Calculated properties

Task: estimate the DFT-LDA result for w-BN (P63mc) (+3.38% shear strain between [1-100] and [11-20]).
Answer: static dielectric constant 6.7
Experiment gives unstrained BN (phase not stated) a static permittivity of 4.2 (ceramic, at 60 Hz).

Q: What does PET-OMat-S (machine-learned potential) give for AgNi2Y3 (P4/mmm, tetragonal)?
A: The bulk modulus K is 76 GPa.